Calculated properties

Sc3Ir3Co3AlIn2 (space group Imm2) / r2SCAN meta-GGA / formation energy per atom -0.57 eV atom⁻¹
RuPt (space group P-6m2, hexagonal) / OFR2 / density of states within about 0.2 eV of the Fermi energy 1.367 states/eV per atom / Fermi-surface average of v_F 3.641 10⁵ m/s / direction-averaged ω_p 6.707 eV / intraband plasma frequency ω_p (E ∥ ab) 6.790 eV / Drude plasma frequency for light polarized along c 6.539 eV / mean ρ_0 × λ over crystal directions 5.221 10⁻¹⁶ Ω m²
CoF3 (space group R-3c) / GGA-PBEsol / density of states within about 0.4 eV of the Fermi energy 0.879 states/eV per atom / spin polarization near E_F -56.50 % / highest spin moment of any atom 1.708 μB; vs measured: ordered moment 4.4 μB (for Co, 4.2 K)
ScPt2In (space group I-4m2, tetragonal) / HSE06 hybrid DFT / V/N 17.3 Å³/atom